orthorhombic Sr2Si(100) on SiO2(001) [I-42d] by r²SCAN+rVV10 => work of separation 1.78 J/m^2, interface dipole -0.79 eV
NaCl-type lithium iodide by hybrid DFT (HSE06) => Γ-point TO mode frequency 114 cm-1 [lab value: zone-centre TO phonon 144 cm⁻¹ (NaCl structure)]
InIrBr6 [C2] by r²SCAN+rVV10 => abs(C_Q) for Ir 27.1 MHz, frequency of the uppermost Ir NQR line 14.8 MHz
CdSO4·H2O [P21/c, No. 14], Ag incorporated on the Cd sublattice, under the most favorable growth conditions for the defect by r²SCAN with HSE06 band edges => E_form at the VBM (q = +1) -0.15 eV
Ni14 Pt1 Sn1 [Amm2, No. 38] by DFT (r2SCAN) => EFG V_zz (Pt) -8.56 ×10²¹ V/m², EFG asymmetry parameter η at the Pt site 0.52
Fe5 Si3 U1 [P4/mmm, No. 123] by DFT (r2SCAN) => nearest-neighbour bond length d(Fe–Si) 2.34 Å, Fe–Fe nearest-neighbor distance 2.46 Å, nearest-neighbour bond length d(U–Si) 3.03 Å
La3 S6 Sb1 [Cmc21, No. 36] by HSE06 + SOC => intrinsic carrier concentration at 900 K 2.3e+15 cm⁻³
diamond cubic silicon [Fd-3m, No. 227], P in an interstitial position by DD-RSH-CAM => (1+/0) donor level above the valence band 0.50 eV, (1+/0) donor level below the conduction band 0.59 eV, (0/1-) acceptor level above the valence band 0.64 eV, (0/1-) acceptor level below the conduction band 0.44 eV